Computed values

rhombohedral LiAuH$_{2}$ (R$\bar{3}$m), (10$\bar{1}$0) face, 9.1 Å slab by sX-LDA → IP 4.96 eV